DFT results

Formula, System, Theory, Remark, log10[uptake rate on Cu(111) / uptake rate on SiOCH] at 150 °C, log10[uptake rate on Cu(111) / uptake rate on SiOCH] at 250 °C, log10[uptake rate on Cu(111) / uptake rate on SiOCH] at 350 °C
"adsorbate-free Cu(111) against model SiOCH (methylated a-SiO2, 2.8 Si-bound CH3 and 1.4 OH per square nanometre)", "initial uptake of RuO4 after the inhibitor (dimethylamino)dimethyl(octyl)silane (100 Pa; a layer with a one-molecule gap in each cell wherever it stays, which leaves SiOCH with none), precursor pressure of 10 Pa", transition-state theory on rev-vdW-DF2//r2SCAN+rVV10 (no better than guessing on published processes), "this method missed its lab check on sticking probabilities; first steps on ideal surfaces, not a film's selectivity; one patch of a glass that a learned potential made; the slab may have a lower form; this approach missed its lab check on selectivity; uptake on Cu(111) may be too high; uptake on SiOCH may be too low", 13.8, 11.9, 10.6